crystal	symmetry	system	experimental value	theory	calculated band gap [eV]
Ni11Si5	Pm-3m	-	-	PBEsol+DMFT	0.00
Bi3Se4	R-3m	at 0.5 GPa	-	DFT (LDA)	0.00
Hf2NbSe3Te3	P3m1	+2% biaxial strain in the (0001) plane	-	MS-PBEl	0.00
MgV2O4	I41/amd	at 5 GPa	-	BLYP	0.00
S	C2/c	-	S (Fddd): band gap 2.5 eV	rev-vdW-DF2	1.66
ordered In0.75Ga0.25Sb	I-42m	+2% uniaxial strain along [110]	-	DFT-HSE06	0.20
LuCr2AlO6	R3	-	-	DFT-PBEsol	1.38
CsLiZrF6	P312	+1.5% biaxial strain in the (0001) plane	-	GW (G₀W₀@r²SCAN)	10.76
TaMo3S7Te	P3m1	+6.75% shear strain between [11-20] and [1-100]	-	rev-vdW-DF2	0.00
Hf2ZrSe4Te2	P-3m1	-	-	DFT (LDA)	0.00
Hf4InSn	Cmmm	-	-	DFT-HSE06	0.00
Rh2GeAs	Pmc21	-	-	DFT-HSE06	0.00